Simulation summary

| Formula | System | Functional | Remark | Largest recoil energy imparted to any one chlorine atom of the target [eV] |
|---|---|---|---|---|
| (100) face of Si0.5Ge0.5 with a dimer reconstruction of 2×1 periodicity and one chemisorbed chlorine per dimer atom | one impact of a neutral 15 eV Ar atom, 0° incidence, targeted 0.1 Å from the center of the widest gap between the uppermost atoms, passing 1.85 Å from Ge at −1.2 Å and 0.23 Å from Ge at −2.5 Å relative to the top, 0 K slab | r2SCAN molecular dynamics | one trajectory, not a mean | 0.28 |